DFT results

compound, symmetry, system, method, remark, theoretical band gap [eV]
PtRh, "R-3m, #166", (0001) plane strained biaxially by +0.8%, PBEsol, -, 0.00
BaHf2S6Sr, "P-6m2, #187", -, PBE, doubtful: the gap is so narrow that the bands may be crossed or inverted, 0.09